Calculated properties

compound	system	theory	remark	harmonic wavenumber [cm-1]	harmonic wavenumber with D in place of H [cm-1]
α-cristobalite SiO2(101) with 4.9 single silanols per nm²	band of the Si-O stretch of O bonded to Hf and Si (mixed with the Hf-O stretch of O bonded to Hf and Si; one mode per cell) at the reacting site after the step O-HfI3* + H2O → O-HfI2(OH)* + HI (earlier: HfI4 binds at O-H and loses I as HI), 1.6 nm² cell	r2SCAN+rVV10	such values missed their lab check in r2SCAN+rVV10; the product may have lower forms	1014	1016